When the (100) ordered In0.2Al0.8Sb surface in Imm2 is calculated with the study of adsorption in HSE06+D4 (starting from r2SCAN+rVV10's structures), the adsorption energy of H by HSE06+D4 is 0.49 eV. When the (110) Mg2BaO3 surface in Cmc21 is calculated with the study of adsorption in HSE06+D4 (starting from r2SCAN's structures) (remark: at this coverage), the adsorption energy of H by HSE06+D4 is 0.284 eV. We ran the study of adsorption in HSE06+D4 (starting from r2SCAN's structures) on the (210) CrWB surface in Pnma and found that its adsorption energy of H by HSE06+D4 is -1.22 eV. We ran the study of adsorption in HSE06+D4 (starting from r2SCAN's structures) on the (100) cubic perovskite NbBaO3 surface and found that its adsorption energy of H by HSE06+D4 is -0.21 eV. We ran the study of adsorption in HSE06+D4 (starting from r2SCAN's structures) on the (100) Ca4Sb2S surface in I-42d (remark: at this coverage) and found that its adsorption energy of H by HSE06+D4 is 0.43 eV. We ran the study of adsorption in HSE06+D4 (starting from r2SCAN's structures) on the (121) perovskite CrErO3 surface and found that its adsorption energy of H by HSE06+D4 is -0.93 eV. We ran the study of adsorption in HSE06+D4 (starting from r2SCAN+rVV10's structures) on the (100) LaSbS3 surface in P21/c and found that its adsorption energy of H by HSE06+D4 is 0.64 eV. We ran the study of adsorption in HSE06+D4 (starting from r2SCAN's structures) on the (10-11) β-Nb2C surface and found that its adsorption energy of H by HSE06+D4 is -1.05 eV. We ran the study of adsorption in HSE06+D4 (starting from r2SCAN's structures) on the (112) GaNi4La2Ge3 surface in P-4m2 and found that its adsorption energy of H by HSE06+D4 is -0.57 eV, its adsorption energy of CO by HSE06+D4 is -1.72 eV and its adsorption energy of H less that of CO by HSE06+D4 is 1.15 eV. When the (001) surface of ScSbS3 in Pnma (slab: large) is calculated with the study of adsorption in HSE06+D4 (starting from r2SCAN+rVV10's structures), the adsorption energy of H by HSE06+D4 is 1.06 eV. When the (211) surface of Ta3Si2 in P4/mbm is calculated with the study of adsorption in HSE06+D4 (starting from r2SCAN's structures), the adsorption energy of H by HSE06+D4 is -1.18 eV, the adsorption energy of S by HSE06+D4 is -3.45 eV and the adsorption energy of H less that of S by HSE06+D4 is 2.27 eV. We ran the study of adsorption in HSE06+D4 (starting from r2SCAN's structures) on the (10-12) HfSc2N3 surface in P-3m1 and found that its adsorption energy of H by HSE06+D4 is -0.36 eV, its adsorption energy of S by HSE06+D4 is -1.43 eV and its adsorption energy of H less that of S by HSE06+D4 is 1.07 eV. We ran the study of adsorption in HSE06+D4 (starting from r2SCAN's structures) on the (110) chalcopyrite SnBeP2 surface and found that its adsorption energy of H by HSE06+D4 is -0.77 eV. We ran the study of adsorption in HSE06+D4 (starting from r2SCAN's structures) on the (10-10) Sn3Ba surface in P63/mmc and found that its adsorption energy of H by HSE06+D4 is 0.41 eV, its adsorption energy of CO by HSE06+D4 is -0.48 eV and its adsorption energy of H less that of CO by HSE06+D4 is 0.89 eV. When the (0001) WLa6O12 surface in R-3 is calculated with the study of adsorption in HSE06+D4 (starting from r2SCAN's structures), the adsorption energy of H by HSE06+D4 is 0.294 eV. When the (100) RuCaSi2 surface in P21/m is calculated with the study of adsorption in HSE06+D4 (starting from r2SCAN's structures), the adsorption energy of H by HSE06+D4 is -0.39 eV, the adsorption energy of N by HSE06+D4 is -0.59 eV and the adsorption energy of H less that of N by HSE06+D4 is 0.19 eV.